DFT results

| Formula | Case | Functional | Remark | Result |
|---|---|---|---|---|
| loss of H⁺ from the monoanion C6H7O7⁻ to form the dianion C6H6O7²⁻ in water | ligand, in any protonation state: citrate | r2SCAN-D4/SMD//B3LYP-D4 with 12 explicit outer waters | the method's mean absolute error on like measurements is 2.0 log units | pK_a at 25 °C 5.1 |
| [Ga(C4H5O6)(H2O)5]²⁺ = [Ga(C4H4O6)(H2O)4]⁺ + H2O + H⁺ (aqueous) | ligand, in any protonation state: L-tartrate | ωB97M-V/SMD//B3LYP-D4 with 12 explicit outer waters | this method missed its lab check; the method's mean absolute error on like measurements is 1.6 log units | pK_a at 25 °C 0.9; ΔrG° at 25 °C 5.0 kJ mol⁻¹ |
| the aqueous equilibrium [In(C2H6O7P2)(H2O)4]⁺ ⇌ [In(C2H6O7P2)(OH)(H2O)3] + H⁺ | ligand, in any protonation state: 1-hydroxyethane-1,1-diphosphonate | r2SCAN-D4/SMD//B3LYP-D4 with no outer waters and a literature proton hydration energy | the same calculation in ωB97M-V/SMD missed its lab check; the method's mean absolute error on like measurements is 4.0 log units | pK_a at 25 °C 1.9 |
| deprotonation of [Al(C6H5O2)(H2O)4]²⁺ in water to give [Al(C6H4O2)(H2O)4]⁺ and H⁺ | ligand, in any protonation state: catecholate | r2SCAN-D4/SMD//B3LYP-D4 with no outer waters and a literature proton hydration energy | the same calculation in ωB97M-V/SMD missed its lab check; the method's mean absolute error on like measurements is 4.0 log units | pK_a at 25 °C -3.5 |
| [Mn(OH)(H2O)5]⁺ = [Mn(OH)2(H2O)3] + H2O + H⁺ (aqueous) | - | ωB97M-V/C-PCM//B3LYP-D4 with no outer waters and a literature proton hydration energy | the same calculation in ωB97M-V/SMD missed its lab check | pK_a at 25 °C 11.4 |
| deprotonation of [Ru(NH3)5(H2O)]²⁺ in water to give [Ru(NH3)5(OH)]⁺ and H⁺ | - | r2SCAN-D4/SMD//B3LYP-D4 with no outer waters and a literature proton hydration energy | the same calculation in ωB97M-V/SMD missed its lab check; the method's mean absolute error on like measurements is 4.0 log units | pK_a at 25 °C 15.0 |
| loss of H⁺ from the monoanion C5H8NO4⁻ to form the dianion C5H7NO4²⁻ in water | ligand, in any protonation state: L-glutamate | ωB97M-V/C-PCM//B3LYP-D4 with no outer waters and a literature proton hydration energy | the same calculation in ωB97M-V/SMD missed its lab check | pK_a at 25 °C 15.8 |
| loss of H⁺ from the monoanion HSO4⁻ to form the dianion SO4²⁻ in water | ligand, in any protonation state: sulfate | ωB97M-V/SMD//B3LYP-D4 with 12 explicit outer waters | the method's mean absolute error on like measurements is 1.1 log units | pK_a at 25 °C 2.5; ΔrG° at 25 °C 14.0 kJ mol⁻¹ |
| deprotonation of [Cu(H2O)6]²⁺ in water to give [Cu(OH)(H2O)5]⁺ and H⁺ | - | r2SCAN-D4/SMD//B3LYP-D4 with 12 explicit outer waters | the same calculation in ωB97M-V/SMD missed its lab check; the method's mean absolute error on like measurements is 2.6 log units | pK_a at 25 °C 1.9 |
| aqueous equilibrium [VO3(OH)]²⁻ ⇌ [VO4]³⁻ + H⁺ | - | ωB97M-V/SMD//B3LYP-D4 with no outer waters and a literature proton hydration energy | this method missed its lab check; the method's mean absolute error on like measurements is 4.1 log units | pK_a at 25 °C 24.1; ΔrG° at 25 °C 137.7 kJ mol⁻¹ |
| solution-phase equilibrium [Ru(C2O4)(H2O)4]⁺ ⇄ [Ru(C2O4)(OH)(H2O)3] + H⁺ (solvent: water) | ligand, in any protonation state: oxalate | ωB97M-V/SMD//B3LYP-D4 with no outer waters and a literature proton hydration energy | this method missed its lab check; the method's mean absolute error on like measurements is 4.1 log units | pK_a at 25 °C -1.9; ΔrG° at 25 °C -11.0 kJ mol⁻¹ |
| aqueous equilibrium [Bi(NH3)2(H2O)6]³⁺ ⇌ [Bi(NH3)2(OH)(H2O)3]²⁺ + 2 H2O + H⁺ | - | PBE0-D3(BJ)/SMD//B3LYP-D4 with 12 explicit outer waters | the same calculation in ωB97M-V/SMD missed its lab check; the method's mean absolute error on like measurements is 2.2 log units | pK_a at 25 °C -0.4 |
| deprotonation of [W(OH)2(H2O)4]²⁺ in water to give [W(OH)3(H2O)3]⁺ and H⁺ | - | PBE0-D3(BJ)/SMD//B3LYP-D4 with 12 explicit outer waters | the same calculation in ωB97M-V/SMD missed its lab check; the method's mean absolute error on like measurements is 2.2 log units | pK_a at 25 °C 2.7 |
| [Nb(C6H6O7)(OH)3] = [Nb(C6H5O7)(OH)3]⁻ + H⁺ in aqueous solution | ligand, in any protonation state: citrate | PBE0-D3(BJ)/SMD//B3LYP-D4 with 12 explicit outer waters | the same calculation in ωB97M-V/SMD missed its lab check; the method's mean absolute error on like measurements is 2.2 log units | pK_a at 25 °C -0.1 |
| deprotonation of [Fe(CH3N5)(OH)(H2O)4]²⁺ in water to give [Fe(CH3N5)(OH)2(H2O)3]⁺ and H⁺ | ligand, in any protonation state: 5-aminotetrazolate | LC-ωPBE-D3(BJ)/SMD//B3LYP-D4 with no outer waters and a literature proton hydration energy | the same calculation in ωB97M-V/SMD missed its lab check; the method's mean absolute error on like measurements is 4.1 log units | pK_a at 25 °C 2.0 |
| the aqueous equilibrium [Hf(OH)(H2O)7]³⁺ ⇌ [Hf(OH)2(H2O)6]²⁺ + H⁺ | - | r2SCAN-D4/SMD//B3LYP-D4 with no outer waters and a literature proton hydration energy | the same calculation in ωB97M-V/SMD missed its lab check; the method's mean absolute error on like measurements is 4.0 log units | pK_a at 25 °C -1.5 |